At the PET-MAD-S 1.6 (machine-learned potential) level, Li2VNbO6 (R3) shows a C44 of 35.18 GPa, a Poisson's ratio from the Hill-averaged bulk and shear moduli of 0.293, a speed of sound (longitudinal, polycrystalline) of 6.319 km s⁻¹, an aggregate shear-wave velocity VS of 3.421 km s⁻¹ and a ΘD (elastic) of 528.0 K.
According to DFT (LDA), GeSi2O6 (C222) (at 3 GPa) has a calculated lowest direct bandgap of 4.396 eV.
At the DFT-r2SCAN level, HfAu2 (I4/mmm) (at 2 GPa) (remark: without LO-TO splitting) shows a highest-frequency Γ mode without LO–TO splitting of 149 1/cm.
According to DFT-PBEsol, HgZnSSe (R3m) has a volume per atom of 23.8 Å³ per atom.